DFT results

According to GGA-PBEsol, the point defect Al_Ni in FePt2Ni (P4/mmm) (x_Al = 25%) has a N(E) within ~0.4 eV of E_F of 0.985 states/eV per atom, a degree of spin polarisation around E_F of -35.50 %, a total spin magnetic moment of the cell of 15.85 Bohr magnetons and a maximum site-projected spin moment of 3.033 Bohr magnetons.
At the LDA (VWN) level, a nanosheet of ScSbSTe2 (R3m) (thickness of 2 layers) shows a DOS at E_F of 0.200 states/eV per atom.
According to MACE-MPA-0 (machine-learned potential), the point defect Ga_Zn in ordered Mg0.5Zn0.5Se (P3m1) (1/9 substitution) has a substitutional energy of 0.55 eV.
According to LDA, Ge2SiC (R3m) has a cell length a of 3.529 Å, a c-axis length of 17.65 Å, a calculated density of 4.850 g/cc, an avg. NN distance r_NN of 2.037 Å and a shortest nearest-neighbor distance of 1.877 Å.
At the r²SCAN level, ordered Hf0.5Zr0.5W2 (F-43m) shows a N(E) within ~0.4 eV of E_F of 0.437 states/eV per atom.
According to PBE0, the point defect V_Se⁰ in TlBiSe2 (R-3m) (28-atom host supercell) has a theoretical widest band gap in the vicinity of the Fermi level of 1.718 eV and a theoretical E_LUMO − E_HOMO of 1.718 eV.
At the GGA-PBE level, ScTaO4 (C2/c) shows a theoretical widest band gap in the vicinity of the Fermi level of 3.785 eV and a theoretical E_LUMO − E_HOMO of 3.785 eV.
According to PET-OMAD-S (machine-learned potential), the point defect Bi_Sn (site 1 of 2) in ZrAg5Sn2 (Pmm2) (1/8 substitution) (remark: doubtful: it relaxed to a cell whose proportions differ from the given one's by over 8%) has a substitutional energy of 0.58 eV.
According to r²SCAN, Li3InCo2O6 (C2/m) has a V/N of 8.9 Å^3/atom.
At the GGA-PBE level, Te substituting for As in a sheet of Fe2AsI (11.1% Te) (remark: doubtful) shows a vacuum work function of 5.11 eV.
According to GGA-PBEsol, ordered SnGe0.5Si1.5N4 (R3m) has a m_e* of 0.24 m_e.
According to r2SCAN+D3(BJ)-ATM, the (010) facet of W2MoN3 (Cm) (4.3-Å-thick slab) has a N(E) within ~0.2 eV of E_F of 0.628 states/eV per atom.